Computed values

Task: estimate the DFT (r2SCAN) result for CdZnSeS (P222, No. 16).
Answer: shallow-donor binding energy in the hydrogenic effective-mass approximation 22.5 meV, orbit radius of a donor electron in the hydrogenic model 33.6 Å and total (electronic + ionic) dielectric constant ε0 for screening of a point charge 9.5

Q: What does r2SCAN+rVV10 give for CsAg2I3 (Cmcm, No. 63)?
A: The shallow-donor binding energy in the hydrogenic effective-mass approximation is 89.91 meV, the orbit radius of a donor electron in the hydrogenic model is 11.3 Å and the total (electronic + ionic) dielectric constant ε0 for screening of a point charge is 7.8.

Task: estimate the DFT (r2SCAN) result for Hg3Zn2Be5Te10 (I-42d, No. 122).
Answer: shallow-donor binding energy in the hydrogenic effective-mass approximation 49.5 meV, orbit radius of a donor electron in the hydrogenic model 11.5 Å and total (electronic + ionic) dielectric constant ε0 for screening of a point charge 12.3

Q: What does r2SCAN+rVV10 give for HgZnGa3As3Se2 (Cm)?
A: The shallow-donor binding energy in the hydrogenic effective-mass approximation is 3.9 meV, the orbit radius of a donor electron in the hydrogenic model is 130.6 Å and the total (electronic + ionic) dielectric constant ε0 for screening of a point charge is 14.2.

Q: What does r2SCAN+rVV10 give for LiLu2CuSe4 (Pm, No. 6)?
A: The shallow-donor binding energy in the hydrogenic effective-mass approximation is 74.8 meV, the orbit radius of a donor electron in the hydrogenic model is 7.7 Å and the total (electronic + ionic) dielectric constant ε0 for screening of a point charge is 12.8.

Task: estimate the r2SCAN+rVV10 result for LiIn2Ga2As3Se2 (I-4m2, No. 119).
Answer: shallow-donor binding energy in the hydrogenic effective-mass approximation 8.7 meV, orbit radius of a donor electron in the hydrogenic model 70.8 Å and total (electronic + ionic) dielectric constant ε0 for screening of a point charge 11.7

Q: What does DFT (r2SCAN) give for GaAlO3 (Pna21)?
A: The shallow-donor binding energy in the hydrogenic effective-mass approximation is 37.0 meV, the orbit radius of a donor electron in the hydrogenic model is 14.9 Å and the total (electronic + ionic) dielectric constant ε0 for screening of a point charge is 12.9.

Task: estimate the DFT (r2SCAN) result for InGaN2 (Pna21).
Answer: shallow-donor binding energy in the hydrogenic effective-mass approximation 11.2 meV, orbit radius of a donor electron in the hydrogenic model 55.0 Å and total (electronic + ionic) dielectric constant ε0 for screening of a point charge 11.7